Calculated properties

Compound & Functional & Remark & Result \\
\hline
amorphous SiO2-Na2O (molar ratio 81.5:18.5) & r²SCAN+rVV10 & a learned potential made the glass; this method failed its lab check; its conductivities tend to be low & Allen-Feldman thermal conductivity (600 K) 0.973 W/(m K) \\
amorphous TiHfGeOx (Ti:Hf:Ge = 58:37:5) & r²SCAN+rVV10 & a learned potential made the glass; this method failed its lab check; its conductivities tend to be low & Allen-Feldman thermal conductivity (600 K) 1.14 W/(m K) \\
amorphous Se0.64Ge0.26Sn0.1 & r²SCAN+rVV10 & a learned potential made the glass; this method failed its lab check; its conductivities tend to be low & Allen-Feldman thermal conductivity (100 K) 0.135 W/(m K); Allen-Feldman thermal conductivity (150 K) 0.145 W/(m K); Allen-Feldman thermal conductivity (200 K) 0.149 W/(m K); Allen-Feldman thermal conductivity (250 K) 0.151 W/(m K); Allen-Feldman thermal conductivity (400 K) 0.153 W/(m K); Allen-Feldman thermal conductivity (500 K) 0.154 W/(m K) \\
amorphous silicon-carbon (15 at.% Si and 85 at.% C, 2.808 g/cm3) & r²SCAN+rVV10 & a learned potential made the glass; this method failed its lab check; its conductivities tend to be low & Allen-Feldman thermal conductivity (600 K) 2.02 W/(m K) \\
amorphous Bi0.65Ta0.22W0.13O1.92 & r²SCAN+rVV10 & a learned potential made the glass; this method failed its lab check; its conductivities tend to be low & Allen-Feldman thermal conductivity (600 K) 0.589 W/(m K) \\
amorphous B53N26Si21 at 2.115 g/cm³ & r²SCAN+rVV10 & a learned potential made the glass; this method failed its lab check; its conductivities tend to be low & Allen-Feldman thermal conductivity (600 K) 1.18 W/(m K) \\
amorphous Ge48Te29Se23 & r²SCAN+rVV10 & a learned potential made the glass; this method failed its lab check; its conductivities tend to be low & Allen-Feldman thermal conductivity (100 K) 0.167 W/(m K); Allen-Feldman thermal conductivity (150 K) 0.176 W/(m K); Allen-Feldman thermal conductivity (200 K) 0.180 W/(m K); Allen-Feldman thermal conductivity (250 K) 0.182 W/(m K); Allen-Feldman thermal conductivity (400 K) 0.184 W/(m K); Allen-Feldman thermal conductivity (500 K) 0.184 W/(m K) \\
amorphous tin indium oxide (In/(Sn+In) = 0.4) & r²SCAN+rVV10 & a learned potential made the glass; this method failed its lab check; its conductivities tend to be low & Allen-Feldman thermal conductivity (600 K) 0.898 W/(m K) \\
amorphous C46Si35B11H8 at 2.698 g/cm³ & r²SCAN+rVV10 & a learned potential made the glass; this method failed its lab check; its conductivities tend to be low & Allen-Feldman thermal conductivity (600 K) 1.67 W/(m K) \\
amorphous Ta0.69Al0.26Ga0.05O2.19 & r²SCAN+rVV10 & a learned potential made the glass; this method failed its lab check; its conductivities tend to be low & Allen-Feldman thermal conductivity (600 K) 0.818 W/(m K) \\
amorphous S0.55As0.45 & r²SCAN+rVV10 & a learned potential made the glass; this method failed its lab check; its conductivities tend to be low & Allen-Feldman thermal conductivity (600 K) 0.188 W/(m K) \\
amorphous Se0.69Ge0.26Si0.05 & r²SCAN+rVV10 & a learned potential made the glass; this method failed its lab check; its conductivities tend to be low & Allen-Feldman thermal conductivity (600 K) 0.143 W/(m K) \\
amorphous S0.65Sb0.21Te0.14 & r²SCAN+rVV10 & a learned potential made the glass; this method failed its lab check; its conductivities tend to be low & Allen-Feldman thermal conductivity (600 K) 0.175 W/(m K) \\
amorphous Si82Mg18 oxide & r²SCAN+rVV10 & a learned potential made the glass; this method failed its lab check; its conductivities tend to be low & Allen-Feldman thermal conductivity (600 K) 1.15 W/(m K) \\
amorphous Te0.33S0.26Se0.26As0.15 & r²SCAN+rVV10 & a learned potential made the glass; this method failed its lab check; its conductivities tend to be low & Allen-Feldman thermal conductivity (600 K) 0.139 W/(m K) \\
amorphous Zn0.58Ga0.24Mg0.18O1.12 & r²SCAN+rVV10 & a learned potential made the glass; this method failed its lab check; its conductivities tend to be low & Allen-Feldman thermal conductivity (600 K) 0.910 W/(m K) \\
amorphous Ti0.67Bi0.33O1.83 & r²SCAN+rVV10 & a learned potential made the glass; this method failed its lab check; its conductivities tend to be low & Allen-Feldman thermal conductivity (100 K) 0.388 W/(m K); Allen-Feldman thermal conductivity (150 K) 0.569 W/(m K); Allen-Feldman thermal conductivity (200 K) 0.703 W/(m K); Allen-Feldman thermal conductivity (250 K) 0.798 W/(m K); Allen-Feldman thermal conductivity (400 K) 0.953 W/(m K); Allen-Feldman thermal conductivity (500 K) 1.00 W/(m K) \\
amorphous Se0.39S0.33Ge0.28 & r²SCAN+rVV10 & a learned potential made the glass; this method failed its lab check; its conductivities tend to be low & Allen-Feldman thermal conductivity (100 K) 0.122 W/(m K); Allen-Feldman thermal conductivity (150 K) 0.132 W/(m K); Allen-Feldman thermal conductivity (200 K) 0.137 W/(m K); Allen-Feldman thermal conductivity (250 K) 0.140 W/(m K); Allen-Feldman thermal conductivity (400 K) 0.143 W/(m K); Allen-Feldman thermal conductivity (500 K) 0.144 W/(m K) \\
amorphous LaScO3 & r²SCAN+rVV10 & a learned potential made the glass; this method failed its lab check; its conductivities tend to be low & Allen-Feldman thermal conductivity (600 K) 0.955 W/(m K) \\
amorphous Hf0.48Al0.28Si0.24O1.86 & r²SCAN+rVV10 & a learned potential made the glass; this method failed its lab check; its conductivities tend to be low & Allen-Feldman thermal conductivity (100 K) 0.345 W/(m K); Allen-Feldman thermal conductivity (150 K) 0.496 W/(m K); Allen-Feldman thermal conductivity (200 K) 0.613 W/(m K); Allen-Feldman thermal conductivity (250 K) 0.700 W/(m K); Allen-Feldman thermal conductivity (400 K) 0.850 W/(m K); Allen-Feldman thermal conductivity (500 K) 0.900 W/(m K) \\
amorphous aluminum lanthanum magnesium oxynitride (Al0.6La0.33Mg0.07O1.047N0.278) & r²SCAN+rVV10 & a learned potential made the glass; this method failed its lab check; its conductivities tend to be low & Allen-Feldman thermal conductivity (100 K) 0.388 W/(m K); Allen-Feldman thermal conductivity (150 K) 0.572 W/(m K); Allen-Feldman thermal conductivity (200 K) 0.710 W/(m K); Allen-Feldman thermal conductivity (250 K) 0.809 W/(m K); Allen-Feldman thermal conductivity (400 K) 0.971 W/(m K); Allen-Feldman thermal conductivity (500 K) 1.02 W/(m K) \\
amorphous Sb19Ge12Te38Se31 & r²SCAN+rVV10 & a learned potential made the glass; this method failed its lab check; its conductivities tend to be low & Allen-Feldman thermal conductivity (600 K) 0.140 W/(m K) \\
amorphous As48Sb14Se38 & r²SCAN+rVV10 & a learned potential made the glass; this method failed its lab check; its conductivities tend to be low & Allen-Feldman thermal conductivity (600 K) 0.147 W/(m K) \\
amorphous Nb51Ta49 oxide & r²SCAN+rVV10 & a learned potential made the glass; this method failed its lab check; its conductivities tend to be low & Allen-Feldman thermal conductivity (100 K) 0.362 W/(m K); Allen-Feldman thermal conductivity (150 K) 0.489 W/(m K); Allen-Feldman thermal conductivity (200 K) 0.578 W/(m K); Allen-Feldman thermal conductivity (250 K) 0.642 W/(m K); Allen-Feldman thermal conductivity (400 K) 0.750 W/(m K); Allen-Feldman thermal conductivity (500 K) 0.785 W/(m K) \\
amorphous AlLaOx (Al:La = 89:11) & r²SCAN+rVV10 & a learned potential made the glass; this method failed its lab check; its conductivities tend to be low & Allen-Feldman thermal conductivity (600 K) 1.56 W/(m K) \\
amorphous Ta0.6Nb0.23La0.17O2.33 & r²SCAN+rVV10 & a learned potential made the glass; this method failed its lab check; its conductivities tend to be low & Allen-Feldman thermal conductivity (100 K) 0.350 W/(m K); Allen-Feldman thermal conductivity (150 K) 0.466 W/(m K); Allen-Feldman thermal conductivity (200 K) 0.548 W/(m K); Allen-Feldman thermal conductivity (250 K) 0.608 W/(m K); Allen-Feldman thermal conductivity (400 K) 0.711 W/(m K); Allen-Feldman thermal conductivity (500 K) 0.746 W/(m K) \\
an amorphous solid of 10.0% As, 30.0% Cu, 6.0% Se, 54.0% Te by atoms & r²SCAN+rVV10 & a learned potential made the glass; this method failed its lab check; its conductivities tend to be low & Allen-Feldman thermal conductivity (100 K) 0.182 W/(m K); Allen-Feldman thermal conductivity (150 K) 0.190 W/(m K); Allen-Feldman thermal conductivity (200 K) 0.194 W/(m K); Allen-Feldman thermal conductivity (250 K) 0.195 W/(m K); Allen-Feldman thermal conductivity (400 K) 0.197 W/(m K); Allen-Feldman thermal conductivity (500 K) 0.198 W/(m K) \\
amorphous In0.63Sn0.23Si0.08W0.06O1.74 & r²SCAN+rVV10 & a learned potential made the glass; this method failed its lab check; its conductivities tend to be low & Allen-Feldman thermal conductivity (600 K) 0.795 W/(m K) \\
amorphous Ge0.5Se0.31Te0.19 & r²SCAN+rVV10 & a learned potential made the glass; this method failed its lab check; its conductivities tend to be low & Allen-Feldman thermal conductivity (100 K) 0.172 W/(m K); Allen-Feldman thermal conductivity (150 K) 0.183 W/(m K); Allen-Feldman thermal conductivity (200 K) 0.187 W/(m K); Allen-Feldman thermal conductivity (250 K) 0.190 W/(m K); Allen-Feldman thermal conductivity (400 K) 0.192 W/(m K); Allen-Feldman thermal conductivity (500 K) 0.193 W/(m K) \\
amorphous silicon lanthanum zirconium oxynitride (Si0.5La0.31Zr0.19O0.942N0.602) & r²SCAN+rVV10 & a learned potential made the glass; this method failed its lab check; its conductivities tend to be low & Allen-Feldman thermal conductivity (100 K) 0.343 W/(m K); Allen-Feldman thermal conductivity (150 K) 0.473 W/(m K); Allen-Feldman thermal conductivity (200 K) 0.568 W/(m K); Allen-Feldman thermal conductivity (250 K) 0.636 W/(m K); Allen-Feldman thermal conductivity (400 K) 0.754 W/(m K); Allen-Feldman thermal conductivity (500 K) 0.794 W/(m K) \\
amorphous La0.49Al0.23Zr0.16Sc0.12O1.58 & r²SCAN+rVV10 & a learned potential made the glass; this method failed its lab check; its conductivities tend to be low & Allen-Feldman thermal conductivity (100 K) 0.407 W/(m K); Allen-Feldman thermal conductivity (150 K) 0.565 W/(m K); Allen-Feldman thermal conductivity (200 K) 0.676 W/(m K); Allen-Feldman thermal conductivity (250 K) 0.752 W/(m K); Allen-Feldman thermal conductivity (400 K) 0.868 W/(m K); Allen-Feldman thermal conductivity (500 K) 0.902 W/(m K) \\
amorphous As30Ge11Si11Te48 & r²SCAN+rVV10 & a learned potential made the glass; this method failed its lab check; its conductivities tend to be low & Allen-Feldman thermal conductivity (100 K) 0.119 W/(m K); Allen-Feldman thermal conductivity (150 K) 0.124 W/(m K); Allen-Feldman thermal conductivity (200 K) 0.126 W/(m K); Allen-Feldman thermal conductivity (250 K) 0.127 W/(m K); Allen-Feldman thermal conductivity (400 K) 0.129 W/(m K); Allen-Feldman thermal conductivity (500 K) 0.129 W/(m K) \\